First-principles data

According to DFT (r2SCAN), MoAlB MAB phase has a longest distance from Al to its first shell of neighbours of 2.305 Å.

At the DFT-PBE level, orthorhombic ordered AuGa₀.₅Al₁.₅ in Pmmm (P = 9 GPa) shows a longest distance from Al to its first shell of neighbours of 2.716 Å and a change in volume of -8.820 %.

At the DFT (r2SCAN) level, monoclinic ordered In₀.₂₅Ga₀.₂₅Al₀.₅As₀.₅Sb₀.₅ in Pm (+1.2% isotropic strain within the (001) plane) shows a longest distance from Al to its first shell of neighbours of 2.649 Å and a strain normal to the (001) plane of -0.614 %.

At the DFT-PBE level, orthorhombic ordered AlP₀.₅As₀.₂₅Sb₀.₂₅ in Pmm2 (ε_[100] = +1%, uniaxial) shows a longest distance from Al to its first shell of neighbours of 2.640 Å and a mean transverse strain of -0.245 %.

According to DFT (r2SCAN), monoclinic Al₂Zr₂O₇ in C2/m (P = 4 GPa) has a longest distance from Al to its first shell of neighbours of 1.818 Å and a change in volume of -4.276 %.

At the DFT-PBE level, monoclinic ordered Sr₀.₅Ca₀.₅Al₂Si₂ in P2/m (-3% isotropic strain within the (001) plane) shows a longest distance from Al to its first shell of neighbours of 2.603 Å and a strain normal to the (001) plane of 1.695 %.

According to DFT-PBE, monoclinic PtCu₂Al in C2/m (ε_[100] = +1%, uniaxial) has a longest distance from Al to its first shell of neighbours of 2.874 Å and a mean transverse strain of -0.369 %.

According to DFT-PBE, monoclinic Ga₅AlAs₆ in Cm (+0.75% isotropic strain within the (001) plane) has a longest distance from Al to its first shell of neighbours of 2.496 Å and a strain normal to the (001) plane of -0.344 %.

According to DFT-PBE, orthorhombic Cu₂AlSb in Pmn2₁ (ε_[001] = +3%, uniaxial) has a longest distance from Al to its first shell of neighbours of 2.685 Å and a mean transverse strain of -1.403 %.

According to DFT (r2SCAN), monoclinic CoCuAl₅ in Cm (ε_[010] = +2.4%, uniaxial) has a longest distance from Al to its first shell of neighbours of 3.027 Å and a mean transverse strain of -0.583 %.

According to PBE+D3(BJ), orthorhombic AlB₃N₄ in Pmm2 (P = 4 GPa) has a longest distance from Al to its first shell of neighbours of 1.693 Å and a change in volume of -8.434 %.

According to DFT-PBEsol, monoclinic Al₅BN₃P₃ in Cm (P = 6 GPa) has a longest distance from Al to its first shell of neighbours of 2.281 Å and a change in volume of -4.646 %.

According to r2SCAN+rVV10, orthorhombic AlB₂N₃ in Fmm2 (P = 2 GPa) has a longest distance from Al to its first shell of neighbours of 1.791 Å and a change in volume of -4.377 %.

According to DFT-PBEsol, orthorhombic MgGaAlO₄ in Imma (ε_[100] = -2.4%, uniaxial) has a longest distance from Al to its first shell of neighbours of 1.935 Å and a mean transverse strain of 0.651 %.

At the DFT-PBE level, monoclinic ordered Ga₀.₅Al₁.₅BAs₃ in Cm (-1.5% isotropic strain within the (001) plane) shows a longest distance from Al to its first shell of neighbours of 2.523 Å and a strain normal to the (001) plane of 0.914 %.

At the DFT-PBEsol level, Ga2Al2P3As in Pm (+1.2% biaxial strain in the (100) plane) shows a longest distance from Al to its first shell of neighbours of 2.436 Å and a strain normal to the (100) plane of -0.599 %.

At the DFT-PBEsol level, In4GaAlSb6 in Cm (+3% uniaxial strain along [100]) shows a longest distance from Al to its first shell of neighbours of 2.726 Å and a mean transverse strain of -0.962 %.

According to DFT-PBE, η2-AlCu in C2/m (-2.4% isotropic strain within the (100) plane) has a longest distance from Al to its first shell of neighbours of 3.051 Å and a strain normal to the (100) plane of 1.534 %.

At the DFT-PBEsol level, InAl5Sb6 in C222 (+1.2% uniaxial strain along [100]) shows a longest distance from Al to its first shell of neighbours of 2.689 Å and a mean transverse strain of -0.394 %.

According to DFT (r2SCAN), monoclinic ordered Ga₀.₅Al₀.₅ in C2/m (+2% isotropic strain within the (001) plane) has a longest distance from Al to its first shell of neighbours of 3.015 Å and a strain normal to the (001) plane of -1.608 %.

According to DFT-PBE, monoclinic ordered Ga₀.₈Al₀.₂As in Cm (ε_[010] = +2%, uniaxial) has a longest distance from Al to its first shell of neighbours of 2.501 Å and a mean transverse strain of -0.465 %.

According to DFT-PBEsol, Ru2Ni2CuAl5 in P2/m (-2.4% uniaxial strain along [001]) (remark: doubtful) has a longest distance from Al to its first shell of neighbours of 3.051 Å and a mean transverse strain of 0.839 %.

At the DFT-PBE level, monoclinic Ga₆AlP₂As₅ in Cm (ε_[100] = +1%, uniaxial) shows a longest distance from Al to its first shell of neighbours of 2.482 Å and a mean transverse strain of -0.282 %.

At the DFT-PBEsol level, orthorhombic GaAlO₃ in Pmn2₁ (-1% isotropic strain within the (001) plane) shows a longest distance from Al to its first shell of neighbours of 1.804 Å and a strain normal to the (001) plane of -0.032 %.